Computed values

Within PET-OMAD-S (machine-learned potential), AlGa2P2As (No. 156) is found to have an atomic volume of 21.0 Å^3/atom.

A N_{Ge}^× center in GeSi2N4 (No. 9) (28-atom supercell, elemental reference states) was studied in SCAN (remark: doubtful: it includes the strain energy of another functional's geometry), where its ΔEf equals 7.43 eV.

Within BLYP, a free-standing 2D crystal of SnZrN2Cl2 is found to have an enthalpy of formation of -0.92 eV atom⁻¹.

A neutral N-on-Al antisite in Al3GaN4 (Pm-3m) (32-atom cell, from the pure elements) was studied in MACE-MPA-0 (machine-learned potential), where its ΔEf equals 8.84 eV.

Within r²SCAN, Th3Na (No. 221) is found to have an atomic volume of 31.9 Å^3/atom.

Within r²SCAN, a V_{In}^× center in tetragonal InAgSe2 (32-atom supercell, elemental reference states) is found to have a ΔEf of 4.02 eV.

Within r²SCAN, the (100) surface of Ti4NbN5 (I4/m) (13.5 Å film) (remark: doubtful: it includes the strain energy of another functional's geometry) is found to have a specific surface energy of 1.94 J/m^2.

Within GGA-PBE, a (11-20) slab of PtSeTe (No. 156) (5.9 Å thin film) is found to have a work function of 5.15 eV.

A (110) slab of half-Heusler PtYSb (11.5 Å thin film) was studied in GGA-PBE, where its specific surface energy equals 1.12 J/m^2.

The (010) surface of Ge5Si3C2 (Cm) (7.3 Å film) was studied in PET-MAD-S 1.6 (machine-learned potential), where its specific surface energy equals 1.12 J/m^2.

Ti3HfSi2Ge2 (No. 69) was studied in GGA-PBEsol, where its enthalpy of formation equals -0.54 eV atom⁻¹.

An Ag_{i}^× center in Ag3Ca3As2P (No. 157) (27-atom supercell, elemental reference states) was studied in GGA-PBEsol, where its ΔEf equals 3.29 eV.

Within r²SCAN+D3(BJ), a (100) slab of Al2GaNAs2 (No. 44) (3.8 Å thin film) is found to have an ionization potential of 5.92 eV.

Within PET-OMat-S (machine-learned potential), a free-standing 2D crystal of MoSeS (remark: doubtful: the cell and its end members may not have kept one structure) is found to have a mixing energy relative to isostructural MoS2 and MoSe2 sheets of -2.875 meV atom⁻¹.

Sb2SeTe2 (No. 160) was studied in PBE+D3(BJ), where its a equals 4.193 Å, its c-axis length equals 29.09 Å, its density equals 6.495 g/cm^3, its mean nearest-neighbor separation equals 2.954 Å and its mean layer spacing equals 9.698 Å.

NbMoS4 (C2/m) was studied in vdW-DF-C09, where its enthalpy of formation equals -1.27 eV atom⁻¹.

MoTiTe4 (No. 12) was studied in rev-vdW-DF2, where its a equals 28.07 Å, its unit cell dimension b equals 3.594 Å, its c-axis length equals 6.332 Å, its density equals 6.978 g/cm^3, its mean nearest-neighbor separation equals 2.745 Å and its cell angle beta (conventional cell) equals 102.8 °.

A Sn_{Si}^× center in SnMg2SiN4 (No. 82) (32-atom supercell, elemental reference states) was studied in PET-OMat-S (machine-learned potential), where its ΔEf equals 3.70 eV.

Within GGA-PBEsol, a (110) slab of C (No. 227) (6.3-Å-thick slab passivated with hydrogen) is found to have an ionization potential of 3.33 eV.

A neutral Mg vacancy in MgCl2 (P42/mnm) (under -1% of biaxial strain in the (001) plane, 24-atom cell, Mg-rich) was studied in PET-OMat-S (machine-learned potential), where its ΔEf equals 7.67 eV.

Within r²SCAN, a slab model of the (11-20) surface of Al2InN3 (film thickness ~10 Å, plane indexed on the ordered lattice, Y replacing the outermost In atoms) is found to have a calculated lowest direct bandgap of 1.890 eV.

MnTiSe3 (P1) was studied in r²SCAN+rVV10, where its a equals 3.555 Å, its unit cell dimension b equals 3.662 Å and its c-axis length equals 9.544 Å.

NbZrBa2O6 (No. 123) was studied in LAK, where its mean density of states in a window of roughly ±0.4 eV centred on EF equals 0.211 states/eV per atom.

Within MACE-MPA-0 (machine-learned potential), a V_{Al}^× center (site 1 of 2) in thiogallate-type Al2CdS4 (35-atom supercell, elemental reference states) is found to have a ΔEf of 5.32 eV.

An Y_{Mg} center in Ga2MgP2 (No. 194) (dopant: Y, 25%) was studied in GGA-PBE, where its mean density of states in a window of roughly ±0.4 eV centred on EF equals 0.153 states/eV per atom.

A neutral Ta-on-Ge antisite in TaTi3Si3Ge (Pmm2) (32-atom cell) was studied in r²SCAN, where its mean density of states in a window of roughly ±0.4 eV centred on EF equals 0.597 states/eV per atom.

Within GGA-PBE, Bi substituting for Ge in GeHfO4 (P63mc) (1 in 6) (remark: doubtful) is found to have a substitutional energy of 3.54 eV.

The (11-20) surface of Pb2SSe (R-3m) (8.6 Å film) was studied in HSE03, where its EA equals 3.34 eV.

Within r²SCAN, GaInNAs (No. 6) (remark: doubtful: it includes the strain energy of another functional's geometry) is found to have an In2NAs–Ga2NAs mixing energy (Pmn21 endmembers as reference) of 8.135 meV atom⁻¹.

Experiment gives SiO2 (amorphous) an electron affinity of 0.9 eV (298 K). A (110) slab of orthorhombic tridymite (SiO2) (No. 20) (13.1 Å thin film) was studied in GGA-PBEsol, where its EA equals 4.85 eV.

An In_{Si} center (site 2 of 3) in TaSiC2 (No. 156) (substituted fraction x = 1/12) was studied in r²SCAN, where its mean density of states in a window of roughly ±0.4 eV centred on EF equals 0.202 states/eV per atom.

Within GGA-PBEsol, a (110) slab of CrSi2 (No. 139) (13.1 Å thin film) (remark: doubtful) is found to have a specific surface energy of 2.30 J/m^2.